Calculated properties

[harmonic transition-state theory on RPBE//rev-vdW-DF2] the reaction Mo(CH2CCH2)* → Mo* + CH2CCH2* on Mo(321): log10(k1/s⁻¹), forward step, T = 200 °C = 4.8, log10(k1/s⁻¹), forward step, T = 300 °C = 6.1, log10(k1/s⁻¹), forward step, T = 400 °C = 7.1, log10 kb (s⁻¹ per site, unit coverages) at 300 °C = 7.3
[harmonic transition-state theory on RPBE//rev-vdW-DF2] decomposition of surface-bound Al(CH3)Cl to surface-bound Al(CH3) and chlorine adatom on Rh(211): log10(k1/s⁻¹), forward step, T = 200 °C = 10.9, log10(k1/s⁻¹), forward step, T = 300 °C = 11.2, log10(k1/s⁻¹), forward step, T = 400 °C = 11.4, log10 kb (s⁻¹ per site, unit coverages) at 300 °C = 4.4